DFT results

triclinic MoOICl₃ (space group P1, No. 1)
functional: vdW-DF3-opt2
remark: doubtful: the cell and its end members may not have kept one structure
energy of mixing from MoOCl4 and MoOI4 in the I4 structure: 7.918 meV/atom

triclinic Mo₂O₂ICl₇ (space group P1, No. 1)
functional: vdW-DF-C09
remark: doubtful: the cell and its end members may not have kept one structure
energy of mixing from MoOCl4 and MoOI4 in the I4 structure: 9.219 meV/atom